Calculated properties

| compound | system | method | remark | infrared intensity (per cell, field normal to the surface) [km/mol] |
|---|---|---|---|---|
| α-cristobalite SiO2(101) with a single-silanol density of 4.9 nm⁻² | band of the O-H stretch of OH bonded to Si (one mode per cell) at the reacting site after the step O-HfCl3* + H2 → O-HfHCl2* + HCl (earlier: HfCl4 binds at O-H and loses Cl as HCl), slab model with a cell area of 1.6 nm² | r2SCAN+rVV10 | not checked against measurements; the product may have lower forms | 57 |